Computed values

r²SCAN+rVV10 predicts that KNaLaCl5 [C2/c] has an energy separation between the two highest valence bands of 0.02 eV. r²SCAN+rVV10 gives Rb3TlW2S8 [P-3m1] an energy separation between the two highest valence bands of 0.21 eV. r²SCAN predicts that CsKZnH4 [Cmcm] has an energy separation between the two highest valence bands of 0.11 eV. r²SCAN+rVV10 gives C11H17N3O3 [Pc] an energy separation between the two highest valence bands of 0.00 eV. r²SCAN gives layered perovskite Li2La2Ti3O10 an energy separation between the two highest valence bands of 0.00 eV. r²SCAN gives LuAgSe2 [P-3m1] an energy separation between the two highest valence bands of 0.00 eV. r²SCAN predicts that BaSrSi [F-43m] has an energy separation between the two highest valence bands of 0.00 eV. r²SCAN gives Li10PbSi2O10 [C2/m] an energy separation between the two highest valence bands of 0.42 eV. r²SCAN gives Sc2Si9B36C [Cm] an energy separation between the two highest valence bands of 0.31 eV. r²SCAN gives CaScF5 [Immm] an energy separation between the two highest valence bands of 0.08 eV. r²SCAN gives BaGe(BO3)2 [R-3] an energy separation between the two highest valence bands of 0.08 eV. r²SCAN gives La4Ti5Te3O24 [P1] an energy separation between the two highest valence bands of 1.25 eV. r²SCAN+rVV10 gives ordered In0.25Ga0.25Al0.5Br2 [P-3m1] an energy separation between the two highest valence bands of 0.46 eV. r²SCAN gives Ra2CePdO6 [Fm-3m] an energy separation between the two highest valence bands of 0.00 eV. r²SCAN gives AgScS2 [R-3m] an energy separation between the two highest valence bands of 0.00 eV. r²SCAN+rVV10 gives BaSrCdBiAs [Cmc21] an energy separation between the two highest valence bands of 0.15 eV.